Simulation summary

## BiV2F9 in #150
DFT-PBEsol results
calculated band gap: 0.00 eV

## C6H2B2Cl2Se4 in #2, at 2 GPa
HSE06+D3 results
calculated band gap: 3.72 eV

## InScZnO4 in #160
DFT-PBEsol results
calculated band gap: 1.83 eV

## Zr2TaS5Te in #8, -0.5% biaxial strain in the (001) plane
HSE06+D3(BJ) results
calculated band gap: 0.00 eV

## TiZr2S5Se in Cm, -0.75% biaxial strain in the (001) plane
rev-vdW-DF2 results
calculated band gap: 0.27 eV

## Mo2Sn2S7Se in #156, at 1 GPa
hybrid DFT (HSE06) results
calculated band gap: 0.00 eV

## SrBa2Te3 in #164
DD-RSH-CAM results
calculated band gap: 2.67 eV

## Fe3Pd in #10
LDA (VWN) results
calculated band gap: 0.00 eV